First-principles data

DFT (PBEsol) run on Cd2Ge in Fm-3m, no. 225 finished: volume = 22.5 Å³/atom
DFT-LDA run on KNaSr2Br6 in R3, no. 146 finished: volume = 33.5 Å³/atom